DFT results

Task: estimate the PBEsol ΔSCF on r2SCAN+rVV10 geometries result for a surface Si atom (bonded to 3 Si, and to V of the adsorbate; 0.1 Å above the adsorbate-free surface's top heavy atom) beside the adsorbed product of the step Si-H* + V(NMe2)4 → Si-V(NMe2)3* + HNMe2 on H/Si(100)-(2×1) (1 ML, one H per dimer atom) (adsorbed at an areal density of 0.85/nm²) (remark: its lab check passed, but had no case like this; the product may have lower forms).
Answer: Si 2p3/2 binding energy (referenced to the vacuum level of the adsorbate-free surface, calibrated to one measured line) 103.66 eV and Si 2p3/2 binding energy shift relative to the substrate peak -0.33 eV